Simulation summary

Compound  Symmetry  Functional  Refraction index  Birefringence Δn  experimental value
Bi8GaB23S48  P1  r2SCAN, of the electrons alone, at long wavelengths  2.325  0.468  -
CaAl2S4  I-4, tetragonal  r2SCAN, of the electrons alone, at long wavelengths  2.078  0.049  -
tetragonal scheelite BiVO4  -  r2SCAN, of the electrons alone, at long wavelengths  2.543  0.202  BiVO4 (phase not stated): refractive index = 2.45 (at 670 nm, mean index)
scheelite-type LuVO4  I41/a, tetragonal  r2SCAN, of the electrons alone, at long wavelengths  2.201  0.115  -
NaAgCl2  P4/mmm, tetragonal  r2SCAN, of the electrons alone  1.860  0.002  -
LiLuO2  Pnma, orthorhombic  r2SCAN, of the electrons alone  1.899  0.113  -
Cs2InF5  Cmmm, orthorhombic  r2SCAN, of the electrons alone, at long wavelengths  1.480  0.019  -
Mg2WRe2O12  C2/c, monoclinic  r2SCAN, of the electrons alone, at long wavelengths  1.586  0.022  -
CsWO2F3  Imma, orthorhombic  r2SCAN, of the electrons alone, at long wavelengths  1.560  0.107  -
Pb2PaO4Cl  P4/mmm  r2SCAN, of the electrons alone, at long wavelengths  2.360  0.001  -
SmBiNb2O8  C2, monoclinic  r2SCAN, of the electrons alone, at long wavelengths  2.293  0.162  -
NaMgAlF6  Imma  r2SCAN, of the electrons alone, at long wavelengths  1.312  0.005  -